- antiperovskite Ba3SnO in Pm-3m: r2SCAN+rVV10 shear modulus μ 29.1 GPa, E-modulus 71 GPa
- NaInSe2 in R-3m: HSE theoretical smallest direct gap 2.12 eV
- Sn5Se6 in C2/m: r2SCAN+rVV10 heat of formation -0.4 eV per atom
- Al2SiS in I-42d: r²SCAN electronic dielectric permittivity ε_el (r2SCAN meta-GGA) 8.70